Simulation summary

We ran DFT-r2SCAN on TiSb2 on ZnO(10-10) and found that its interface energy is -1.80 J/m².
We ran r2SCAN+rVV10 on WSSe monolayer (S side down) contacted by Pt3Sn(111) and found that its unrelaxed work of separation is 0.805 J/m², its spacing is 2.646 Å, its work function of the contact is 5.233 eV and its change of vacuum level on adding the sheet is -1.048 eV.
We ran r2SCAN+rVV10 on trigonal Sb2Te(0001) grown on orthorhombic LaBO3(011) (remark: this method failed a lab check: work of separation) and found that its work of separation is 0.31 J/m².
When WS2 monolayer contacted by Ti2CCl2 is calculated with r2SCAN+rVV10, the unrelaxed work of separation is 0.298 J/m², the spacing is 3.234 Å, the work function of the contact is 4.624 eV and the change of vacuum level on adding the sheet is 0.134 eV.
We ran r2SCAN+rVV10 on tetragonal Sn(100) grown on tetragonal VNi3(101) and found that its work of separation is 3.44 J/m², its shortest distance across is 2.41 Å and its contact potential is -0.48 eV.
When Cm InGa3N4(010) [wurtzite (11-20)] on P21/m HfSe3(10-1) is calculated with r2SCAN+rVV10, the work of separation is 0.68 J/m², the shortest distance across is 1.94 Å and the interface dipole is -0.51 eV.
We ran DFT-r2SCAN on an a-SiO2/mostly crystalline HfO2 interface with a 75/25 U/Be mixed-oxide layer (remark: a learned potential made the glass) and found that its threshold shift is -0.044 V, its added thickness is 3.393 Å and its energy per cation from its crystalline oxide is 0.436 eV.
We ran r2SCAN+rVV10 on rhombohedral KErS2(10-14) grown on SnSe(111) (Cmcm) and found that its work of separation is 0.50 J/m², its shortest distance across is 2.66 Å and its interface dipole is -0.59 eV.
We ran r2SCAN with HSE06 band edges on the CdTe(110)–HfB2 interface (remark: this method failed a lab check: a barrier's change between two contacts on one III–V crystal; this method failed a lab check: a barrier's change between two nitrides or other such compounds on Si or Ge) and found that its electron barrier is -0.16 eV and its hole barrier is 1.40 eV.
We ran r2SCAN+rVV10 with HSE06 band edges on orthorhombic PdS2(001) contacted by cubic MgPd(110) (remark: this method failed a lab check: a barrier's change between two metals on one substrate) and found that its electron barrier is 0.28 eV and its hole barrier is 0.63 eV.
When cubic CaF2(111) contacted by tetragonal MnGa(001) is calculated with r2SCAN+rVV10 with HSE06 band edges (remark: this method failed a lab check: a barrier's change between two metals on one substrate), the electron barrier is 2.74 eV and the hole barrier is 6.75 eV.
We ran r2SCAN+rVV10 on cubic RuAl(110) grown on orthorhombic Ag2O3(010) and found that its shortest distance across is 1.71 Å and its interface dipole is -1.34 eV.
When the ZnO(000-1)–VAu2 interface is calculated with DFT-r2SCAN, the interface energy is 0.97 J/m².
When rhombohedral Al2O3(01-12) grown on cubic RbBr(110) is calculated with r2SCAN+rVV10, the work of separation is 0.46 J/m², the shortest distance across is 2.61 Å and the interface dipole is 1.10 eV.
We ran DFT-r2SCAN on a-Mg0.7Ta0.3O1.45/MoS2 monolayer (remark: a learned potential made the glass; this method failed its lab check) and found that its insulator density is 5.196 g/cm³ and its insulator's optical permittivity is 3.300.
We ran DFT-r2SCAN on the H-terminated diamond(111)–PtGa2 interface and found that its interface energy is -0.16 J/m².
When the Ge(110)–LaIr2 interface is calculated with r2SCAN with HSE06 band edges (remark: this method failed its lab check), the electron barrier is 0.39 eV and the hole barrier is 0.26 eV.
We ran r2SCAN+rVV10 on cubic BN(100) grown on cubic Li3NbO4(100) and found that its work of separation is 1.90 J/m², its shortest distance across is 1.40 Å and its interface dipole is 1.56 eV.
We ran r2SCAN+rVV10 on a Cu(111) coating on CrB-type TaB(101) and found that its work of separation is 3.50 J/m², its work of adhesion (at most twice the metal's surface energy) is 3.50 J/m², its contact angle is 27 degrees and its spacing is 1.55 Å.
We ran HSE06 with spin–orbit coupling on AlAs0.0625P0.9375/GaAs on GaAs(110) and found that its electron barrier from the first layer into the second is 0.171 eV, its hole barrier from the first layer into the second is -0.884 eV, its calculated first layer's gap is 2.017 eV and its calculated second layer's gap is 1.304 eV.
When the GaN(0001)–Ti4P3 interface is calculated with DFT-r2SCAN, the interface energy is 0.44 J/m².
When monolayer antimonene on ZrSiS is calculated with r2SCAN+rVV10, the unrelaxed work of separation is 0.301 J/m², the spacing is 3.108 Å, the work function of the contact is 4.811 eV and the change of vacuum level on adding the sheet is -0.119 eV.
We ran r2SCAN+rVV10 on hexagonal C(0001) grown on hexagonal Ba4Ta2O9(0001) and found that its shortest distance across is 3.07 Å and its interface dipole is 0.77 eV.
We ran r2SCAN+rVV10 on P63/mmc Zr3Al3C5(0001) on I-42d AgAlS2(101) and found that its shortest distance across is 2.29 Å and its interface dipole is -1.15 eV.